Computed values

YRu<sub>2</sub>Ga<sub>2</sub>B [P4/mmm, #123], neutral Ru-on-Ga antisite, 24-atom cell
functional: WC
D(E) averaged from about 0.4 eV below to about 0.4 eV above E<sub>F</sub>: 0.497 states/eV per atom

Sr<sub>2</sub>IrAuC [P4/mmm, #123], Ca substitutional on Sr, 1 in 12
functional: hybrid DFT (HSE06)
D(E) averaged from about 0.4 eV below to about 0.4 eV above E<sub>F</sub>: 0.289 states/eV per atom

Ti<sub>3</sub>Zn<sub>3</sub>N [Fd-3m, #227]
functional: DFT (LDA)
D(E) averaged from about 0.4 eV below to about 0.4 eV above E<sub>F</sub>: 0.741 states/eV per atom

La<sub>2</sub>Pd<sub>3</sub>ZnSn<sub>4</sub> [C222, #21], Ag substitutional on Pd (5-fold site), 1 in 9
functional: BEEF-vdW
D(E) averaged from about 0.4 eV below to about 0.4 eV above E<sub>F</sub>: 0.484 states/eV per atom

Ca<sub>2</sub>Pt<sub>7</sub>ZnP<sub>3</sub> [I-4m2, #119], Au substitutional on Pt (site 1 of 4), 1 in 14
functional: DFT (PBEsol)
D(E) averaged from about 0.4 eV below to about 0.4 eV above E<sub>F</sub>: 0.321 states/eV per atom

ScRuPtSn [I-4m2, #119], neutral Pt-on-Sn antisite, 32-atom cell
functional: TPSS
D(E) averaged from about 0.4 eV below to about 0.4 eV above E<sub>F</sub>: 0.397 states/eV per atom

ScPdAuAg [I-4m2, #119], neutral interstitial H, 32-atom cell
functional: DFT (r2SCAN)
D(E) averaged from about 0.4 eV below to about 0.4 eV above E<sub>F</sub>: 0.353 states/eV per atom

orthorhombic WP<sub>2</sub>, Sr substitutional on W, 1 in 12
functional: hybrid DFT (HSE06)
D(E) averaged from about 0.4 eV below to about 0.4 eV above E<sub>F</sub>: 0.175 states/eV per atom

Hf<sub>2</sub>Au<sub>8</sub>Zn [C2/m, #12], neutral native Zn interstitial, 33-atom cell
functional: r2SCAN+SOC
D(E) averaged from about 0.4 eV below to about 0.4 eV above E<sub>F</sub>: 0.327 states/eV per atom

Ru<sub>9</sub>Ir<sub>5</sub> [P3m1, #156], Co substitutional on Ru (site 4 of 9), 3.7% Co
functional: DFT (PBEsol)
D(E) averaged from about 0.4 eV below to about 0.4 eV above E<sub>F</sub>: 0.903 states/eV per atom
spin polarisation near the Fermi level: -0.19 %
maximum local spin moment: 0.409 Bohr magnetons

ZrTi<sub>2</sub>Al<sub>5</sub> [I4/mmm, #139], Si substitutional on Al (next to 8 Al and 4 Zr), 1 in 25
functional: hybrid DFT (HSE06)
D(E) averaged from about 0.4 eV below to about 0.4 eV above E<sub>F</sub>: 0.364 states/eV per atom

NbS [P3m1, #156], Hf substitutional on Nb, 1 in 18
functional: HISS
remark: doubtful: the cell isn't fully relaxed
D(E) averaged from about 0.4 eV below to about 0.4 eV above E<sub>F</sub>: 0.479 states/eV per atom

Ru<sub>5</sub>PdGa<sub>6</sub> [C2/m, #12], Cd substitutional on Ga (next to 6 Ga, 1 Pd and 7 Ru), 1 in 12
functional: DFT (r2SCAN)
D(E) averaged from about 0.4 eV below to about 0.4 eV above E<sub>F</sub>: 0.669 states/eV per atom

Fe<sub>4</sub>Co<sub>7</sub>Pt<sub>3</sub> [P4mm, #99]
functional: hybrid DFT (HSE06)
D(E) averaged from about 0.4 eV below to about 0.4 eV above E<sub>F</sub>: 0.287 states/eV per atom
spin polarisation near the Fermi level: -29.74 %
maximum local spin moment: 3.322 Bohr magnetons

Sc<sub>4</sub>RhNi<sub>2</sub>Zn [R-3m, #166], Ag substitutional on Rh, 1 in 4
functional: hybrid DFT (HSE06)
D(E) averaged from about 0.4 eV below to about 0.4 eV above E<sub>F</sub>: 0.493 states/eV per atom

MgScZr<sub>2</sub>C [P4/mmm, #123], N substitutional on C, 1 in 6
functional: hybrid DFT (HSE06)
D(E) averaged from about 0.4 eV below to about 0.4 eV above E<sub>F</sub>: 0.399 states/eV per atom